Formula, Space group, Theory, Principal EFG component Vzz at the Ru site [×10²¹ V/m²], Ru-site field-gradient asymmetry parameter, Magnitude of e²qQ/h at the Ru site [MHz], Highest ν_NQR(Ru) [MHz], Principal EFG component Vzz at the Pd site [×10²¹ V/m²], Pd-site field-gradient asymmetry parameter
tetragonal PdRuSc₆, I4/mmm, r²SCAN, -4.32, 0.00, 48.0, 14.4, 2.87, 0.00